According to PBEsol, rhombohedral Ti4C3 (#160) has a volume of 11 Å³ per atom. According to GFN1-xTB (tight binding), orthorhombic GeSi11 (#25) has a longitudinal speed of sound in a polycrystal of 7.770 km/s, a transverse speed of sound in a polycrystal of 4.375 km/s and an elastic Debye temperature of 515.9 K. At the PBEsol level, Sr3ZrTi2O9 (P4/mmm) (+2% biaxial strain in the (110) plane, other dimensions held) shows an energy relative to the unstrained cell of 11.88 meV/atom and a mean in-plane stress, positive in tension of 7.548 GPa. According to CHGNet 0.3.0 (machine-learned potential), SiO2 (P6222) (+1.2% shear strain between [0001] and [11-20]) has an energy relative to the unstrained cell of 0.157 meV/atom and a shear stress of 0.203 GPa. According to PBEsol, Fe3CoPdNi7 (Pmm2) (+0.75% biaxial strain in the (001) plane) has a lattice constant a of 3.553 Å, a lattice constant b of 3.594 Å, a lattice constant c of 10.40 Å, a density of 9.302 g/cm³, a mean distance to the nearest neighbour of 2.458 Å and a shortest distance from Fe to its first shell of neighbours of 2.429 Å. At the r2SCAN level, trigonal InAl5Sb6 (#156) (remark: doubtful: it includes the strain energy of another functional's geometry) shows a formation energy of -0.2 eV per atom. At the GW (G₀W₀@PBE) level, rhombohedral GaAlAsSb (#160) (+2% biaxial strain in the (10-10) plane) shows a calculated smallest direct gap of 0.833 eV. According to PBEsol, tetragonal Zn4ZrP2As2 (#123) has a volume of 19 Å³ per atom.